1. reaction chain-C6* → CCCCC* + C* on Si-terminated tetragonal WSi2(112), chain-C6: a chain of bare carbon atoms: harmonic transition-state theory on rev-vdW-DF2 (remark: this method missed its lab check on barriers; the surface itself rearranges; only an estimate, as no saddle converged) log10 of the forward rate constant in s⁻¹ (200 °C) -5.6, log10 of the forward rate constant in s⁻¹ (300 °C) -2.2, log10 of the forward rate constant in s⁻¹ (400 °C) 0.2, log10 of the backward rate constant in s⁻¹ (300 °C, per site at unit coverages) 3.3
2. 4H-silicon carbide (P6_3mc), H interstitial neighboring a substitutional Al impurity at the Si site, 4H polytype, charge -1, spin 1/2, on the quasi-cubic site of Si, about Cs symmetry, nucleus: H with 3 Si at 1.94 to 2.02 Å and 3 C at 2.06 to 2.12 Å, part of the defect and with the most spin: HSE (remark: this charge is never the stable one) principal ¹H hyperfine value (smallest in size) 1033 MHz, principal ¹H hyperfine value (middle in size) 1034 MHz, principal ¹H hyperfine value (largest in size) 1036 MHz
3. borophosphosilicate glass (BPSG) with 3 B and 2 P atoms per 14 Si atoms (Si28B6P4O75 cell), reaction P-O + H2O → P-OH + H-O of one molecule with one P-O bond, at a single typical bond 1.57 Å long, where the attacked phosphorus has 4 P–O bonds and the leaving oxygen has 1 O–P and 1 O–Si bonds 127° apart: PBE0-D3(BJ) on r²SCAN+rVV10 geometries (remark: the glass is a bond-switching model) calculated gap of the cell at Γ (before the molecule comes) 7.63 eV, calculated gap of the cell at Γ (with the molecule beside it, before it reacts) 7.56 eV, calculated gap of the cell at Γ (in the product) 7.75 eV
4. In-doped wurtzite AlN with In on 33.3% of cation sites, (0001) film, -2% epitaxial strain, one Al32In16N48 SQS supercell, single-domain state: GGA-PBEsol (remark: not checked against measurements) piezoelectric constant e33 0.99 C/m², piezoelectric constant e31 -0.73 C/m², piezoelectric constant e15 -0.52 C/m², piezoelectric constant e31,f of a clamped film -1.02 C/m²
5. dissociation of adsorbed CH2C(CH)OH into adsorbed CHC(CH)OH and H on Ni(111): harmonic transition-state theory on optB88-vdW//rev-vdW-DF2 (remark: the same calculation in rev-vdW-DF2 missed its lab check on barriers) log10 of the forward rate constant in s⁻¹ (200 °C) 8.8, log10 of the forward rate constant in s⁻¹ (300 °C) 9.6, log10 of the forward rate constant in s⁻¹ (400 °C) 10.2, log10 of the backward rate constant in s⁻¹ (300 °C, per site at unit coverages) 7.6
6. pre-reactive complex in the gas-phase reaction of CH3CH2SH with Si(OH)(OSiH3)3 to give H2O and Si(OSiH3)3(SCH2CH3), singlet; second reactant: a molecular model of a lone silanol; surface modeled: silica: ωB97X-D3(BJ) entropy at 298 K and 1 bar relative to the separated reactants -184.4 J/(mol K), total Hirshfeld charge on the first reactant's atoms 0.11 e
7. gas-phase dissociative ionization e⁻ + MeCH=NH → CH3CHN + H⁺ + 2 e⁻, parent molecule: ethanimine: B2GP-PLYP-D3(BJ)//ωB97X-D3(BJ) (remark: this method's mean absolute error is over its lab check's limit) thermochemical threshold energy at 0 K 17.31 eV
8. a-InGaZnO (In:Ga:Zn = 3:1:2), In atom (neighbours O at 2.10, 2.12, 2.17 and 2.33 Å; H at 1.85 Å; nearest metal In at 3.04 Å; 1.85 Å from the defect) at an O vacancy holding one H (charge +1; as H on metal; the missing O was bonded to 1 In and 3 Zn; nearest metals Zn at 2.0 Å, In at 2.1 Å, Zn at 2.4 Å, Zn at 2.5 Å and Zn at 3.4 Å): LAK ΔSCF on r²SCAN geometries (remark: not checked against measurements; a learned potential made the glass; without the cell's charged background, about 0.2 eV higher per unit of positive charge) core-level In 3d binding-energy shift (relative to its element's mean in the defect-free film) 0.23 eV
9. tetragonal (P4mm) PbTiO3(001) sandwiched between RuO2-terminated SrRuO3(001) electrodes under short-circuit conditions, 17 cation-containing layers, PbO facing the electrodes, cubic SrRuO3 perovskite strained into registry with the film, atomically abrupt, monodomain: PBEsol on r²SCAN+rVV10 geometries (remark: the same calculation in r2SCAN+rVV10 missed its lab check; a band edge is near the Fermi level in r2SCAN+rVV10, so carriers may spill into the film; includes any change in the interface's bonding) change in the electron barrier on polarization switching (pointing away from the electrode minus toward it) 1.18 eV
10. α-cristobalite SiO2(101) with 4.9 F per nm², band of the Si-F stretch of F bonded to Si (mixed with the motion of the slab's own bonds; 8 modes per cell), supercell cross-section 1.6 nm²: r²SCAN+rVV10 (remark: not checked against measurements) infrared intensity (per cell, field normal to the surface) 580 km/mol
11. step in which adsorbed NH2 and adsorbed O react to give adsorbed NH and adsorbed OH on Ru(0001): harmonic transition-state theory on RPBE//rev-vdW-DF2 log10 of the forward rate constant in s⁻¹ (200 °C, per site at unit coverages) -0.2, log10 of the forward rate constant in s⁻¹ (300 °C, per site at unit coverages) 2.2, log10 of the forward rate constant in s⁻¹ (400 °C, per site at unit coverages) 3.8, log10 of the backward rate constant in s⁻¹ (300 °C, per site at unit coverages) 2.6
12. gas-phase reaction WH5 → WH4 + H: CCSD(T)//PBE0-D3(BJ) (remark: not checked against measurements) bond dissociation enthalpy at 298 K 232.8 kJ/mol